Computed values

GaCuTa4 (I422, #97)
functional: MACE-MPA-0 (machine-learned potential)
enthalpy of formation: -0.10 eV per atom

Sc2SiGeS6 (R3, #146)
functional: r²SCAN+D3(BJ)
enthalpy of formation: -1.41 eV per atom